Computed values

| Compound | Symmetry | Case | Method | Remark | Result |
|---|---|---|---|---|---|
| BaAuAl$_6$ | P4/mmm, no. 123 | - | r2SCAN+SOC | - | density of electronic states g(E) within roughly 0.4 eV on either side of the Fermi level 0.238 states/eV per atom |
| Ga$_8$As$_5$N$_3$ | I4/mmm, no. 139 | - | DFT-LDA | - | density of electronic states g(E) within roughly 0.4 eV on either side of the Fermi level 0.406 states/eV per atom |
| Sc$_6$N$_5$ | C2/m, no. 12 | neutral nitrogen vacancy defect (site 2 of 3), supercell of 33 atoms | HISS | - | density of electronic states g(E) within roughly 0.4 eV on either side of the Fermi level 0.222 states/eV per atom |
| IrPdCo2Si2 | P4mm | - | HSE06 hybrid DFT | - | density of electronic states g(E) within roughly 0.4 eV on either side of the Fermi level 0.256 states/eV per atom; spin polarization near E$_F$ -37.54 %; largest atomic spin magnetic moment 1.689 Bohr magnetons |
| MnAl | P4/mmm, no. 123 | bismuth-for-manganese substitution, 12.5% Bi doping | HSE06 hybrid DFT | - | density of electronic states g(E) within roughly 0.4 eV on either side of the Fermi level 0.422 states/eV per atom; spin polarization near E$_F$ -30.46 %; net spin magnetisation per cell 26.17 Bohr magnetons; largest atomic spin magnetic moment 4.068 Bohr magnetons |
| B2 YbIn | - | neutral xenon interstitial defect, supercell of 32 atoms | HSE06 hybrid DFT | - | density of electronic states g(E) within roughly 0.4 eV on either side of the Fermi level 0.409 states/eV per atom |
| Sc$_3$C$_2$ | P$\bar{3}$m1, no. 164 | sulfur-for-carbon substitution, on 1 of 14 sublattice sites | r2SCAN meta-GGA | - | density of electronic states g(E) within roughly 0.4 eV on either side of the Fermi level 0.386 states/eV per atom |
| SnTe$_2$ | P6$_3$mc, no. 186 | - | optB86b-vdW | - | density of electronic states g(E) within roughly 0.4 eV on either side of the Fermi level 0.541 states/eV per atom |
| Sc3Se | I-4 | - | optB88-vdW | - | density of electronic states g(E) within roughly 0.4 eV on either side of the Fermi level 1.198 states/eV per atom |
| Hf5VC2N4 | P3m1 | neutral N vacancy (site 4 of 4), 48-atom cell | DFT (PBEsol) | - | density of electronic states g(E) within roughly 0.4 eV on either side of the Fermi level 0.308 states/eV per atom |
| Sc$_3$Fe$_8$Ga | Cm, no. 8 | platinum-for-iron substitution (site 1 of 4), on 1 of 24 sublattice sites | r2SCAN meta-GGA | - | density of electronic states g(E) within roughly 0.4 eV on either side of the Fermi level 0.669 states/eV per atom; spin polarization near E$_F$ -33.93 %; net spin magnetisation per cell 46.52 Bohr magnetons; largest atomic spin magnetic moment 2.589 Bohr magnetons |
| Ca$_2$CuO$_3$ | Immm, no. 71 | - | r2SCAN meta-GGA | - | density of electronic states g(E) within roughly 0.4 eV on either side of the Fermi level 0.122 states/eV per atom |
| Hf3Ti3C2N4 | P4mm | Se substituting for N (site 3 of 4), 1 in 16 | r2SCAN meta-GGA | - | density of electronic states g(E) within roughly 0.4 eV on either side of the Fermi level 0.249 states/eV per atom |
| Ca3Au4Zn2In2 | P-3m1 | neutral Zn interstitial, 33-atom cell | AM05 | - | density of electronic states g(E) within roughly 0.4 eV on either side of the Fermi level 0.436 states/eV per atom |
| PtIn6 | P4/mmm | - | HSE03 | - | density of electronic states g(E) within roughly 0.4 eV on either side of the Fermi level 0.430 states/eV per atom |
| ZrVCu$_2$Ge$_4$ | P4mm, no. 99 | indium-for-germanium substitution (next to 4 Cu and 4 V), on 1 of 16 sublattice sites | HSE12s | - | density of electronic states g(E) within roughly 0.4 eV on either side of the Fermi level 0.252 states/eV per atom |
| CrPdAs | P$\bar{6}$2m, no. 189 | phosphorus-for-arsenic substitution (next to 6 Cr and 3 Pd), 16.7% P doping | OFR2 | - | density of electronic states g(E) within roughly 0.4 eV on either side of the Fermi level 0.370 states/eV per atom; spin polarization near E$_F$ 11.71 %; net spin magnetisation per cell 18.31 Bohr magnetons; largest atomic spin magnetic moment 3.025 Bohr magnetons |
| Au4CuGa2 | Pbam | - | HSE06 hybrid DFT | - | density of electronic states g(E) within roughly 0.4 eV on either side of the Fermi level 0.252 states/eV per atom |
| Cd$_3$S$_2$Se | Immm, no. 71 | neutral cadmium vacancy defect (site 2 of 2), supercell of 30 atoms | DFT (PBEsol) | - | density of electronic states g(E) within roughly 0.4 eV on either side of the Fermi level 0.441 states/eV per atom |
| Sc$_6$IrAg$_5$ | Immm, no. 71 | platinum-for-silver substitution (site 1 of 3), on 1 of 10 sublattice sites | HSE06 hybrid DFT | - | density of electronic states g(E) within roughly 0.4 eV on either side of the Fermi level 0.526 states/eV per atom |
| La$_8$Al$_2$Sb$_2$Se$_3$S | C2/m, no. 12 | - | DFT (PBEsol) | - | density of electronic states g(E) within roughly 0.4 eV on either side of the Fermi level 0.600 states/eV per atom; energy relative to the composition-weighted average of La$_4$AlSbSe$_2$ and La$_4$AlSbS$_2$ in their P2/m forms 2.096 meV/atom |
| MgZr2 | C2/m | Na substituting for Zr, 1 in 24 | r2SCAN+SOC | - | density of electronic states g(E) within roughly 0.4 eV on either side of the Fermi level 0.759 states/eV per atom |
| Ba$_2$Au$_4$Sn$_3$Sb | C222, no. 21 | silver-for-gold substitution (site 1 of 3), on 1 of 12 sublattice sites | r2SCAN meta-GGA | - | density of electronic states g(E) within roughly 0.4 eV on either side of the Fermi level 0.434 states/eV per atom |
| ScAg3Al2 | P63/mmc | - | DFT (PBEsol) | - | density of electronic states g(E) within roughly 0.4 eV on either side of the Fermi level 0.437 states/eV per atom |
| LaAu2Ge2 | I4/mmm | - | HSE06 hybrid DFT | - | density of electronic states g(E) within roughly 0.4 eV on either side of the Fermi level 0.228 states/eV per atom |
| Y$_4$Au$_2$MgGa | C2/m, no. 12 | - | N12 | - | density of electronic states g(E) within roughly 0.4 eV on either side of the Fermi level 0.916 states/eV per atom |
| RhGa$_4$Al | I4/mcm, no. 140 | iron-for-aluminum substitution, 25% Fe doping | DFT (PBEsol) | - | density of electronic states g(E) within roughly 0.4 eV on either side of the Fermi level 0.431 states/eV per atom; spin polarization near E$_F$ -10.60 %; net spin magnetisation per cell 2.408 Bohr magnetons; largest atomic spin magnetic moment 2.308 Bohr magnetons |
| La4SiAs2Se | P2/m | Bi substituting for Si, 1 in 4 | DFT (PBEsol) | doubtful: the average over energy may be far from the value at the Fermi level itself, and can even change the other way | density of electronic states g(E) within roughly 0.4 eV on either side of the Fermi level 0.286 states/eV per atom |
| W$_4$Ru$_3$Co | Fmmm, no. 69 | - | r2SCAN meta-GGA | - | density of electronic states g(E) within roughly 0.4 eV on either side of the Fermi level 0.847 states/eV per atom |
| Ti$_2$Zn$_5$Sn | Pbam, no. 55 | silver-for-zinc substitution (site 3 of 3), on 1 of 20 sublattice sites | HISS | - | density of electronic states g(E) within roughly 0.4 eV on either side of the Fermi level 0.344 states/eV per atom |
| La3LuCo2Sn5 | Cm | - | HSE06 hybrid DFT | - | density of electronic states g(E) within roughly 0.4 eV on either side of the Fermi level 0.474 states/eV per atom; energy relative to the composition-weighted average of Lu$_4$Co$_2$Sn$_5$ and La$_4$Co$_2$Sn$_5$ in their C2/m forms 19.00 meV/atom |
| BaIrO2 | Cmcm | - | HISS | - | density of electronic states g(E) within roughly 0.4 eV on either side of the Fermi level 0.263 states/eV per atom |